Calculated properties

At the PET-MAD-S 1.6 (machine-learned potential) level, CsKCl2 in Cmcm shows a formation energy of -2.2 eV/atom.
According to PBE+D3(BJ), WMoP2I2 in P-6m2 has a formation energy of 0.1 eV/atom.
At the rev-vdW-DF2 level, SrFeCO2 in P4/mmm shows a formation energy of -1.0 eV/atom.
At the PBEsol level, TiTaCo2 in P4/mmm (remark: doubtful: it includes the strain energy of another functional's geometry) shows a formation energy of -0.3 eV/atom.
At the WC level, W5N6 in P63/mcm (remark: doubtful: it includes the strain energy of another functional's geometry) shows a formation energy of -0.4 eV/atom.
According to PBE, PdCoSi4 in P4/mmm has a formation energy of -0.4 eV/atom.
At the PBE level, Ti10FeSb5 in I422 shows a formation energy of -0.5 eV/atom.
At the r2SCAN level, Mg2SbCl in P3m1 (remark: doubtful: it includes the strain energy of another functional's geometry) shows a formation energy of -1.0 eV/atom.
At the MACE-MPA-0+D3(BJ) (machine-learned potential) level, Li2PdH4 in I4/mmm shows a formation energy of -0.4 eV/atom.
At the AM05 level, NbWMo2Ge8 in Pmmm shows a formation energy of -0.2 eV/atom.
According to PET-OMat-S (machine-learned potential), InSc3N4 in P4/mmm has a formation energy of -1.4 eV/atom.
According to SevenNet-l3i5 (machine-learned potential), B2 CoFe has a formation energy of 0.0 eV/atom.
According to MACE-MPA-0 (machine-learned potential), AlTiNbO6 in P4_2nm has a formation energy of -3.0 eV/atom.
According to PBEsol, Ti2SnCN2 in P3m1 has a formation energy of -0.7 eV/atom.
At the PBE+U level, Sr2CaMn2O7 in Cmcm shows a formation energy of -2.6 eV/atom.
At the revPBE level, h-ScN in P63/mmc shows a formation energy of -1.9 eV/atom. In the lab, ScN (Fm-3m) shows a formation enthalpy of -284.5 kJ/mol (single crystal, 298 K).
At the MACE-MPA-0 (machine-learned potential) level, AgFeAsCl in R3m (remark: not the ground state; doubtful: it relaxed to a cell whose proportions differ from the given one's by over 8%) shows a formation energy of -0.1 eV/atom.
At the PBE level, RhPt in R-3m shows a formation energy of 0.0 eV/atom.
At the PBE level, Au2In in P63/mmc shows a formation energy of -0.1 eV/atom.
At the r2SCAN level, V4AlTe8 in F-43m (remark: doubtful: it includes the strain energy of another functional's geometry) shows a formation energy of -0.6 eV/atom.
At the PBE level, cubic PbZrO3 in Pm-3m (started as Pm-3m) shows a formation energy of -2.4 eV/atom.
At the r2SCAN+rVV10 level, ZnGeN2 in P-6m2 shows a formation energy of 0.6 eV/atom.
At the PW91 level, cubic perovskite BaPbO3 (remark: doubtful: it includes the strain energy of another functional's geometry) shows a formation energy of -1.7 eV/atom.
At the PBEsol level, Sr2SbTaO6 in I4/m (remark: doubtful: it includes the strain energy of another functional's geometry) shows a formation energy of -2.6 eV/atom.
According to LDA, TiAs in Fm-3m has a formation energy of -0.9 eV/atom. Experiment gives TiAs (P63/mmc) a formation enthalpy of -35.8 kcal/mol (298 K).
At the LDA level, ZrSnO4 in Pnc2 (remark: doubtful: it includes the strain energy of another functional's geometry) shows a formation energy of -2.9 eV/atom.
At the LAK level, HfSnTe4 in Imma (remark: doubtful: it includes the strain energy of another functional's geometry) shows a formation energy of -0.4 eV/atom.
At the PBEsol level, Mo2Ni in P-3m1 shows a formation energy of 0.3 eV/atom.
According to LDA, KLi2BN2 in I4/mmm has a formation energy of -1.0 eV/atom.
According to r2SCAN, FeNi in Pm-3m (remark: doubtful: it includes the strain energy of another functional's geometry) has a formation energy of 0.0 eV/atom.
At the PBEsol level, Hf2NbN3 in I4/mmm shows a formation energy of -1.7 eV/atom.
At the PBEsol level, Pb2CrSe2Te in P3m1 shows a formation energy of -0.3 eV/atom.